DFT results

Fe$_{9}$Ge$_{4}$Mn$_{4}$Nb$_{4}$Os$_{3}$(2$\bar{1}$$\bar{1}$3) in R3 by r2SCAN+rVV10 → specific surface energy 2.7 J/m2
O$_{5}$Pt$_{3}$Rh in P1 by r²SCAN → ρ$_{calc}$ 11.45 g/cm^3, energy above the lowest-energy combination of other phases 69 meV per atom, energy of cohesion 4.66 eV per atom, total DOS at the Fermi energy 0.44 per eV per atom